DFT results

At the r2SCAN+rVV10 level, a-Se-Ga-Sb (24 at.% Ga and 9 at.% Sb, balance Se) (remark: a learned potential made the glass; this method failed its lab check; its conductivities tend to be low) shows a Allen-Feldman thermal conductivity (100 K) of 0.151 W/(m K), a Allen-Feldman thermal conductivity (150 K) of 0.162 W/(m K), a Allen-Feldman thermal conductivity (200 K) of 0.166 W/(m K), a Allen-Feldman thermal conductivity (250 K) of 0.168 W/(m K), a Allen-Feldman thermal conductivity (400 K) of 0.171 W/(m K) and a Allen-Feldman thermal conductivity (500 K) of 0.171 W/(m K).

According to r2SCAN+rVV10, a-Hf-Al-Ti-O (cation ratio Hf:Al:Ti = 52:35:13) (remark: a learned potential made the glass; this method failed its lab check; its conductivities tend to be low) has a Allen-Feldman thermal conductivity (100 K) of 0.390 W/(m K), a Allen-Feldman thermal conductivity (150 K) of 0.578 W/(m K), a Allen-Feldman thermal conductivity (200 K) of 0.729 W/(m K), a Allen-Feldman thermal conductivity (250 K) of 0.843 W/(m K), a Allen-Feldman thermal conductivity (400 K) of 1.04 W/(m K) and a Allen-Feldman thermal conductivity (500 K) of 1.10 W/(m K).

According to r2SCAN+rVV10, a-Si-Y-Hf-O (cation ratio Si:Y:Hf = 37:34:29) (remark: a learned potential made the glass; this method failed its lab check; its conductivities tend to be low) has a Allen-Feldman thermal conductivity (100 K) of 0.380 W/(m K), a Allen-Feldman thermal conductivity (150 K) of 0.503 W/(m K), a Allen-Feldman thermal conductivity (200 K) of 0.589 W/(m K), a Allen-Feldman thermal conductivity (250 K) of 0.649 W/(m K), a Allen-Feldman thermal conductivity (400 K) of 0.751 W/(m K) and a Allen-Feldman thermal conductivity (500 K) of 0.785 W/(m K).

At the r2SCAN+rVV10 level, amorphous Ta55La18Nb16Hf11 oxide (remark: a learned potential made the glass; this method failed its lab check; its conductivities tend to be low) shows a Allen-Feldman thermal conductivity (600 K) of 0.800 W/(m K).

At the r2SCAN+rVV10 level, a-Hf-Zr-Al-O (cation ratio Hf:Zr:Al = 41:39:20) (remark: a learned potential made the glass; this method failed its lab check; its conductivities tend to be low) shows a Allen-Feldman thermal conductivity (600 K) of 1.09 W/(m K).

According to r2SCAN+rVV10, a-Hf-Zr-Al-Ta-O (cation ratio Hf:Zr:Al:Ta = 44:32:16:8) (remark: a learned potential made the glass; this method failed its lab check; its conductivities tend to be low) has a Allen-Feldman thermal conductivity (600 K) of 1.04 W/(m K).

According to r2SCAN+rVV10, a-Hf24.8Y15.2O35.4N24.6 (remark: a learned potential made the glass; this method failed its lab check; its conductivities tend to be low) has a Allen-Feldman thermal conductivity (100 K) of 0.399 W/(m K), a Allen-Feldman thermal conductivity (150 K) of 0.534 W/(m K), a Allen-Feldman thermal conductivity (200 K) of 0.633 W/(m K), a Allen-Feldman thermal conductivity (250 K) of 0.704 W/(m K), a Allen-Feldman thermal conductivity (400 K) of 0.818 W/(m K) and a Allen-Feldman thermal conductivity (500 K) of 0.853 W/(m K).

According to r2SCAN+rVV10, a-Si-Y-O (cation ratio Si:Y = 61:39) (remark: a learned potential made the glass; this method failed its lab check; its conductivities tend to be low) has a Allen-Feldman thermal conductivity (600 K) of 0.859 W/(m K).

According to r2SCAN+rVV10, amorphous C54Si46 at 2.598 g/cm³ (remark: a learned potential made the glass; the glass is under strong stress; this method failed its lab check; its conductivities tend to be low) has a Allen-Feldman thermal conductivity (100 K) of 0.525 W/(m K), a Allen-Feldman thermal conductivity (150 K) of 0.833 W/(m K), a Allen-Feldman thermal conductivity (200 K) of 1.05 W/(m K), a Allen-Feldman thermal conductivity (250 K) of 1.20 W/(m K), a Allen-Feldman thermal conductivity (400 K) of 1.42 W/(m K) and a Allen-Feldman thermal conductivity (500 K) of 1.49 W/(m K).

At the r2SCAN+rVV10 level, a-SiC0.19 (2.512 g/cc) (remark: a learned potential made the glass; this method failed its lab check; its conductivities tend to be low) shows a Allen-Feldman thermal conductivity (600 K) of 0.842 W/(m K).

At the r2SCAN+rVV10 level, amorphous B42Si30N21H7 at 2.657 g/cm³ (remark: a learned potential made the glass; this method failed its lab check; its conductivities tend to be low) shows a Allen-Feldman thermal conductivity (100 K) of 0.447 W/(m K), a Allen-Feldman thermal conductivity (150 K) of 0.687 W/(m K), a Allen-Feldman thermal conductivity (200 K) of 0.858 W/(m K), a Allen-Feldman thermal conductivity (250 K) of 0.979 W/(m K), a Allen-Feldman thermal conductivity (400 K) of 1.17 W/(m K) and a Allen-Feldman thermal conductivity (500 K) of 1.23 W/(m K).

According to r2SCAN+rVV10, a-Te-Se-Ge-Si (16 at.% Se, 11 at.% Ge and 5 at.% Si, balance Te) (remark: a learned potential made the glass; this method failed its lab check; its conductivities tend to be low) has a Allen-Feldman thermal conductivity (600 K) of 0.123 W/(m K).

According to r2SCAN+rVV10, a-Si0.934B0.066:H (24 at.% H, 1.995 g/cc) (remark: a learned potential made the glass; the alloy has partly unmixed; this method failed its lab check; its conductivities tend to be low) has a Allen-Feldman thermal conductivity (600 K) of 0.594 W/(m K).

According to r2SCAN+rVV10, a-Te-S-Si (40 at.% S and 8 at.% Si, balance Te) (remark: a learned potential made the glass; this method failed its lab check; its conductivities tend to be low) has a Allen-Feldman thermal conductivity (100 K) of 0.126 W/(m K), a Allen-Feldman thermal conductivity (150 K) of 0.132 W/(m K), a Allen-Feldman thermal conductivity (200 K) of 0.135 W/(m K), a Allen-Feldman thermal conductivity (250 K) of 0.137 W/(m K), a Allen-Feldman thermal conductivity (400 K) of 0.138 W/(m K) and a Allen-Feldman thermal conductivity (500 K) of 0.139 W/(m K).

According to r2SCAN+rVV10, a-Te-In-S-Se (12 at.% In, 11 at.% S and 6 at.% Se, balance Te) (remark: a learned potential made the glass; the alloy has partly unmixed; this method failed its lab check; its conductivities tend to be low) has a Allen-Feldman thermal conductivity (600 K) of 0.146 W/(m K).

According to r2SCAN+rVV10, a-Si32.7Y9.2O15.7N42.4 (remark: a learned potential made the glass; this method failed its lab check; its conductivities tend to be low) has a Allen-Feldman thermal conductivity (600 K) of 1.23 W/(m K).

According to r2SCAN+rVV10, amorphous Hf31Y29Zr26Al14 oxide (remark: a learned potential made the glass; this method failed its lab check; its conductivities tend to be low) has a Allen-Feldman thermal conductivity (100 K) of 0.428 W/(m K), a Allen-Feldman thermal conductivity (150 K) of 0.602 W/(m K), a Allen-Feldman thermal conductivity (200 K) of 0.729 W/(m K), a Allen-Feldman thermal conductivity (250 K) of 0.820 W/(m K), a Allen-Feldman thermal conductivity (400 K) of 0.962 W/(m K) and a Allen-Feldman thermal conductivity (500 K) of 1.01 W/(m K).

According to r2SCAN+rVV10, a-Si-Al-Hf-O (cation ratio Si:Al:Hf = 36:35:29) (remark: a learned potential made the glass; this method failed its lab check; its conductivities tend to be low) has a Allen-Feldman thermal conductivity (100 K) of 0.355 W/(m K), a Allen-Feldman thermal conductivity (150 K) of 0.514 W/(m K), a Allen-Feldman thermal conductivity (200 K) of 0.633 W/(m K), a Allen-Feldman thermal conductivity (250 K) of 0.721 W/(m K), a Allen-Feldman thermal conductivity (400 K) of 0.874 W/(m K) and a Allen-Feldman thermal conductivity (500 K) of 0.926 W/(m K).

According to r2SCAN+rVV10, a-C-B (39 at.% B, balance C, 3.122 g/cc) (remark: a learned potential made the glass; the glass is under strong stress; this method failed its lab check; its conductivities tend to be low) has a Allen-Feldman thermal conductivity (100 K) of 0.462 W/(m K), a Allen-Feldman thermal conductivity (150 K) of 0.912 W/(m K), a Allen-Feldman thermal conductivity (200 K) of 1.37 W/(m K), a Allen-Feldman thermal conductivity (250 K) of 1.78 W/(m K), a Allen-Feldman thermal conductivity (400 K) of 2.64 W/(m K) and a Allen-Feldman thermal conductivity (500 K) of 2.97 W/(m K).

According to r2SCAN+rVV10, a-Hf-Mg-La-O (cation ratio Hf:Mg:La = 76:19:5) (remark: a learned potential made the glass; this method failed its lab check; its conductivities tend to be low) has a Allen-Feldman thermal conductivity (600 K) of 0.981 W/(m K).

According to r2SCAN+rVV10, amorphous Al70Si30 oxynitride with 32% N (remark: a learned potential made the glass; this method failed its lab check; its conductivities tend to be low) has a Allen-Feldman thermal conductivity (100 K) of 0.539 W/(m K), a Allen-Feldman thermal conductivity (150 K) of 0.857 W/(m K), a Allen-Feldman thermal conductivity (200 K) of 1.10 W/(m K), a Allen-Feldman thermal conductivity (250 K) of 1.28 W/(m K), a Allen-Feldman thermal conductivity (400 K) of 1.59 W/(m K) and a Allen-Feldman thermal conductivity (500 K) of 1.69 W/(m K).

At the r2SCAN+rVV10 level, amorphous P13Se87 (remark: a learned potential made the glass; this method failed its lab check; its conductivities tend to be low) shows a Allen-Feldman thermal conductivity (600 K) of 0.142 W/(m K).

According to r2SCAN+rVV10, a-Ti-Ta-Bi-O (cation ratio Ti:Ta:Bi = 56:25:19) (remark: a learned potential made the glass; this method failed its lab check; its conductivities tend to be low) has a Allen-Feldman thermal conductivity (100 K) of 0.380 W/(m K), a Allen-Feldman thermal conductivity (150 K) of 0.542 W/(m K), a Allen-Feldman thermal conductivity (200 K) of 0.662 W/(m K), a Allen-Feldman thermal conductivity (250 K) of 0.750 W/(m K), a Allen-Feldman thermal conductivity (400 K) of 0.895 W/(m K) and a Allen-Feldman thermal conductivity (500 K) of 0.942 W/(m K).

At the r2SCAN+rVV10 level, a-Sn-Ga-In-W-O (cation ratio Sn:Ga:In:W = 47:22:22:9) (remark: a learned potential made the glass; this method failed its lab check; its conductivities tend to be low) shows a Allen-Feldman thermal conductivity (600 K) of 0.900 W/(m K).